First-principles data

Q: What does r²SCAN give for tetragonal BiAlO4 [I41md, no. 109]?
A: The density is 7.38 g/cm3, the decomposition energy (negative if stable) is 97 meV atom⁻¹ and the cohesion energy is 4.72 eV atom⁻¹.

Task: estimate the r²SCAN result for monoclinic CaY4N4 [P2/m, no. 10].
Answer: density 4.94 g/cm3, decomposition energy (negative if stable) 120 meV atom⁻¹, cohesion energy 5.81 eV atom⁻¹ and total DOS at the Fermi energy 0.21 per eV per atom

Task: estimate the r²SCAN result for La2Rh [R-3m].
Answer: density 6.55 g/cm3, decomposition energy (negative if stable) 16 meV atom⁻¹, cohesion energy 5.03 eV atom⁻¹ and total DOS at the Fermi energy 0.91 per eV per atom

Task: estimate the r²SCAN result for orthorhombic Bi2MgO5 [Pbca, no. 61].
Answer: density 7.77 g/cm3, decomposition energy (negative if stable) 34 meV atom⁻¹ and cohesion energy 4.10 eV atom⁻¹

Q: What does r²SCAN give for monoclinic Mg9Al2P8 [Cc, no. 9]?
A: The density is 2.10 g/cm3, the decomposition energy (negative if stable) is 89 meV atom⁻¹ and the cohesion energy is 3.34 eV atom⁻¹.

Task: estimate the r2SCAN+U result for orthorhombic NiTi11O24 [Pmma, no. 51].
Answer: density 4.34 g/cm3 and decomposition energy (negative if stable) 41 meV atom⁻¹

Q: What does r²SCAN give for BaLa2Ac2Au4 [Immm]?
A: The density is 9.29 g/cm3, the cohesion energy is 4.17 eV atom⁻¹ and the total DOS at the Fermi energy is 0.834 per eV per atom.

Task: estimate the r2SCAN+D4 result for 1T-SiTe2.
Answer: density 5.58 g/cm3, decomposition energy (negative if stable) 131 meV atom⁻¹ and total DOS at the Fermi energy 0.49 per eV per atom
In experiments on SiTe2 (CdI2 type, P-3m1), the density is 4.39 g/cm³ (pycnometry).

Task: estimate the r²SCAN result for tetragonal LuScAs2 [I41/amd, no. 141].
Answer: density 7.07 g/cm3, decomposition energy (negative if stable) 11 meV atom⁻¹, cohesion energy 5.16 eV atom⁻¹ and total DOS at the Fermi energy 0.10 per eV per atom

Q: What does r2SCAN+rVV10 give for tetragonal KBa3Hf3O8F3 [P4/nmm, no. 129] (non-spin-polarized)?
A: The density is 7.23 g/cm3 and the cohesion energy is 6.68 eV atom⁻¹.

Task: estimate the r2SCAN+rVV10 result for orthorhombic Gd2ZrO5 [Cmcm, no. 63].
Answer: density 6.28 g/cm3, decomposition energy (negative if stable) 74 meV atom⁻¹ and cohesion energy 7.33 eV atom⁻¹

Task: estimate the r²SCAN result for Sc2Ta3Hg2C4 [R-3m].
Answer: density 11.49 g/cm3, cohesion energy 6.41 eV atom⁻¹ and total DOS at the Fermi energy 0.55 per eV per atom